DFT results

Calculations on an O atom (bonded to 3 In; 3.75 Å from the defect) at an O vacancy (charge +2; the missing O was bonded to 2 In and 1 Zn; nearest metals Zn at 2.8 Å, In at 2.9 Å, Zn at 3.2 Å, In at 3.3 Å and Ga at 3.6 Å) in low-density amorphous InGaZnO4 (5.53 g/cm³) with r²SCAN (remark: not checked against measurements; a learned potential made the glass; without the cell's charged background, about 0.2 eV higher per unit of positive charge; with the core hole its sign may differ) yield an O 1s BE shift (initial state only) vs. mean O BE of the defect-free film of -0.03 eV and a defect-induced initial-state shift in the O 1s binding energy of the same atom of 0.26 eV.